{"compound": "the gas-phase reaction GeCl4(C2H4) → GeCl4 + C2H4", "method": "PBE0-D3(BJ)", "remark": "a ligand is only loosely held", "shortest Ge-C bond length to the leaving ligand in the reactant [Å]": 3.985, "largest Ge-C separation between the centre and the leaving ligand in the reactant [Å]": 3.991, "overall Wiberg-Mayer bond order between the leaving ligand and the rest of the complex": 0.00, "q_Bader(LG), reactant (LG = leaving group) [e]": 0.01, "electronic dissociation energy to frozen fragments [kJ/mol]": 11}